amorphous SiO2 with 4.1 OH per nm², (cyclopentadienyl)tris(dimethylamido)hafnium adsorbed on a full inhibitor layer of (dimethylamino)dimethyl(octyl)silane (bound by SiMe2(nOct)(NMe2) + H* → SiC10H23* + C2H7N; 2.8 per nm²), 1.45 nm² cell, gas at 10 Pa
functional: transition-state theory on optB88-vdW//r2SCAN+rVV10
remark: not checked against measurements; one patch of a glass that a learned potential made; the slab has a lower form; with estimated vibrations
log10 of the equilibrium fractional coverage of the molecular (non-dissociated) precursor state at 250 °C, ignoring its reactions: -2.3

amorphous HfO2 with 6.7×10¹⁴ OH/cm², reaction [C6H6N]* + GaCl3 → Cl* + [C6H6N]GaCl2 at a full inhibitor layer of aniline (bound by aniline + OH* → C6H6N* + H2O; 4.2 per nm²), at a gas pressure of 10 Pa, in a 1.19 nm² simulation cell
functional: transition-state theory on rev-vdW-DF2//r2SCAN+rVV10
remark: not checked against measurements; from a constrained structure, not a true saddle; in the adsorbed product the ligand only bridges to the surface; one patch of a glass that a learned potential made; the top may be a constrained point on the way into the layer; with estimated vibrations
log10 k_r (reverse reaction, k_r in s⁻¹) at 250 °C: 2.1

W (110), bare, trichloro(cyclopentadienyl)hafnium adsorbed on a full inhibitor layer of (dimethylamino)trimethylsilane (bound by SiMe3(NMe2) → SiC5H14N* + ½ H2; 2.0 per nm²), simulation cell cross-section 1.48 nm²
functional: r2SCAN+rVV10
remark: not checked against measurements
E_ads of the molecule (negative = bound): -0.54 eV

bare TiN(100), reaction GaMe3 → GaMe2* + Me* (GaMe3 = trimethylgallium) at a full inhibitor layer of butanethiol (bound by BuSH → C4H9S* + ½ H2; 5.6 per nm²), less one molecule per cell,, 1.78 nm² cell
functional: rev-vdW-DF2//r2SCAN+rVV10
remark: not checked against measurements; from a constrained structure, not a true saddle; the inhibitors move aside, over an unknown barrier; the reference layer relaxed to a lower form
transition-state energy relative to the separated reactants: 0.88 eV
ΔE‡ (from the adsorbed state): 1.25 eV
E_TS(inhibited) − E_TS(uninhibited), each at its best site: 0.81 eV